Calculated properties

When scheelite-type YVO4 (I4_1/a, tetragonal) is calculated with r2SCAN, the shear modulus G is 64 GPa and the Young's modulus of elasticity is 169 GPa. Experiment gives YVO4 (I41/amd) a Young's modulus of 133 GPa.
When Li2Cr3SbO8 (P6_3mc, hexagonal) is calculated with r²SCAN+U, the shear modulus G is 89 GPa and the Young's modulus of elasticity is 227 GPa.
We ran r2SCAN on Ag2MnSiSe4 (Pc) and found that its shear modulus G is 14 GPa and its Young's modulus of elasticity is 38 GPa.
When MgTiN2 (R-3m, rhombohedral) is calculated with r²SCAN+rVV10, the shear modulus G is 174 GPa and the Young's modulus of elasticity is 413 GPa.
When Zn2SnGeN4 (Pc) is calculated with r2SCAN, the shear modulus G is 84 GPa and the Young's modulus of elasticity is 216 GPa.
When calcite-type VBO3 (R-3c) is calculated with r²SCAN+U+rVV10, the shear modulus G is 98 GPa and the Young's modulus of elasticity is 254 GPa.
We ran r2SCAN on ScPtSn (P-62c) and found that its shear modulus G is 61 GPa and its Young's modulus of elasticity is 158 GPa.
When BaPd2Cd (Pmmn, orthorhombic) is calculated with r²SCAN+rVV10, the shear modulus G is 19 GPa and the Young's modulus of elasticity is 51 GPa.
When MgB12 (Fm-3m) is calculated with r2SCAN, the shear modulus G is 178 GPa and the Young's modulus of elasticity is 416 GPa.
When CaGdAlO4 (I4mm, tetragonal) is calculated with r2SCAN, the shear modulus G is 111 GPa and the Young's modulus of elasticity is 276 GPa.
We ran r2SCAN on Y4PdCd (F-43m) and found that its shear modulus G is 27 GPa and its Young's modulus of elasticity is 69 GPa.
We ran r2SCAN on Sr2CaAlO4F (Fmmm, orthorhombic) and found that its shear modulus G is 68 GPa and its Young's modulus of elasticity is 167 GPa.
We ran r²SCAN+D4 on TiTaSe4 (P2/m, monoclinic) and found that its shear modulus G is 26 GPa and its Young's modulus of elasticity is 64 GPa.
We ran r²SCAN+rVV10 on Ga2SiSe (I-42d) and found that its shear modulus G is 38 GPa and its Young's modulus of elasticity is 96 GPa.
When HfNbB2 (Amm2, orthorhombic) is calculated with r2SCAN, the shear modulus G is 187 GPa and the Young's modulus of elasticity is 442 GPa.
When marcasite-type CuSe2 is calculated with r2SCAN, the shear modulus G is 28 GPa and the Young's modulus of elasticity is 74 GPa.